Computed values

compound	space group	case	method	result
delta-Pd2Al3	-	-	PBE	density of states within about 0.2 eV of the Fermi level 0.239 states/eV per atom; Drude plasma energy (mean over directions) 5.798 eV; Drude plasma energy (in the basal plane) 6.153 eV; Drude plasma energy (along c) 5.014 eV; resistivity times mean free path, ρλ (mean over directions) 14.16 10⁻¹⁶ Ω m²; resistivity times mean free path, ρλ (in the basal plane) 12.71 10⁻¹⁶ Ω m²
Ru4Rh	I4/mmm, No. 139	-	WC	density of states within about 0.2 eV of the Fermi level 1.056 states/eV per atom
La2PdNiGa4	Amm2, No. 38	+1% uniaxial strain along [010], other dimensions held	revPBE	density of states within about 0.2 eV of the Fermi level 0.692 states/eV per atom; energy relative to the unstrained cell 1.082 meV/atom; uniaxial stress, positive in tension 1.374 GPa
Ag4CuNiSn2	Pm, No. 6	-3.6% biaxial strain in the (010) plane, other dimensions held	PBE	density of states within about 0.2 eV of the Fermi level 0.350 states/eV per atom